First-principles data

According to SCAN, C3Ge2Si3 in Fmm2 has a Si3Ge–GeC3 mixing energy (P-4m2 endmembers as reference) of -163.0 meV per atom.